First-principles data

compound & case & theory & remark & ground-state Bader charge of Pd [e] & Bader atomic charge q(Pd) in the core-hole final state, hole charge counted [e] & spread of the Pd 3d5/2 initial-state shifts across like atoms (highest minus lowest) [eV] \\
\hline
clean Pd(111) & surface Pd atom (bonded to 9 Pd, and to Ga of the adsorbate; level with the adsorbate-free surface's top heavy atom; one of 3 alike) beside reacted GaEt3 (split into C2H5Ga (on Pd) and 2 × C2H5 (on Pd)), coverage 0.95 per nm² & r2SCAN on r2SCAN+rVV10 geometries & other products may be lower & -0.16 & 0.06 & 0.13 \\